According to DFT (r2SCAN), Fe₂Co₂Ge (space group R-3m) has a crystallographic density Dx of 8.73 g/cm3, a decomposition energy (negative if stable) of 11 meV/atom, a cohesive energy (E_coh) of 4.70 eV/atom and a total DOS at the Fermi energy of 0.28 per eV per atom. According to G0W0@HSE06, C₁₈S₂F₁₀ (space group P-1) (start: HSE06) has a smallest direct quasiparticle gap from G0W0 on top of HSE06, including SOC of 4.28 eV and an Eg^dir − Eg (HSE06+G0W0, with SOC) of 0.00 eV. At the diffusion Monte Carlo on cohesion (with LDA's fixed nodes, against r2SCAN) level, ScAl₂F₉ (space group P-3m1) shows a change in cohesive energy on going from DFT to diffusion QMC of 0.00 eV/atom. According to PBEsol+DMFT at 600 K with a fixed double counting, paramagnetic, ZrRh3Ge2 (space group P21/m) (double counting: fixed, bands: pbesol, kelvin: 600) has an energy gap from paramagnetic DMFT of 0.0 eV, a DMFT mass renormalization of 1.09, an electronic specific heat coefficient γ per formula unit from dynamical mean-field theory of 5.5 mJ/(mol K²), a DMFT persistent local moment of 0.05 Bohr magnetons and an instantaneous on-site magnetic moment m_inst (DMFT) of 1.21 Bohr magnetons. According to DD-RSH-CAM, KPrSiS₄ (space group P2₁) (remark: 4f levels left out) has a calculated Eg^dir − Eg (DD-RSH-CAM) of 0.06 eV. According to DFT-PBEsol, Mg₃Rh₂Cu (space group Cmmm) (compare: elements) has an electronic band gap from the PBE functional revised for solids (PBEsol) of 0.00 eV. At the DFT (r2SCAN) level, Ca₂MoO₅ (space group C2) shows a ΔEf of -2.80 eV/atom. At the DFT (r2SCAN) level, ZnSb₂O₅ (space group Pbca) shows a K0 of 109 GPa. According to AFQMC on cohesion (against r2SCAN), Li₆O(AsO₄)Br (space group F-43m) has a change in cohesive energy on going from DFT to auxiliary-field QMC of 0.09 eV/atom. According to a photovoltaic cell's simulation (drift-diffusion, with HSE06's gap and AMSET on r2SCAN's bands), Na₂PdSe₂ (space group Cmc2₁) has a power conversion efficiency under 405 nm laser illumination of 30.4 %, a fill factor (FF) under a 405 nm laser of 84 %, a short-circuit responsivity under a 405 nm laser of 327 mA/W and a Voc under 405 nm laser irradiation of 1.10 V. According to r2SCAN+U, double perovskite Ba₂MnWO₆ has an E(trial's own order) − E(lowest order found, collinear or not) of 0.0 meV per magnetic atom, an energy gain of noncollinear order at fixed geometry of 0.0 meV per magnetic atom, an E(lowest collinear) − E(noncollinear) of 0.0 meV per magnetic atom, an E(lowest coplanar or collinear) − E(noncoplanar) of 0.0 meV per magnetic atom, an energy of the FM state above the lowest magnetic order (collinear or noncollinear) of 8 meV per magnetic atom and a magnetisation μ₀M with spins free to rotate of 0.00 T. At the r2SCAN+U level, Mn₂P₄O₁₃ (space group P2₁/c) shows an elastic shear modulus of 42 GPa and a Young's modulus of elasticity of 98 GPa. At the r2SCANh level, PbMgGa2N4 (space group I-42m) shows an atomic volume of 13.0 Å^3/atom. According to DFT (r2SCAN), the (11-20) surface of Pt2Bi3 (space group P63/mmc) has a surface energy per unit area of 0.54 J/m². At the r2SCAN+D4 level, MoBrCl3 (space group C2/m) shows an elastic shear modulus of 9 GPa and a Young's modulus of elasticity of 23 GPa. According to DFT (r2SCAN), Ga(SH)S (space group Pna2₁) has a net spin moment of 0.00 μ_B/atom.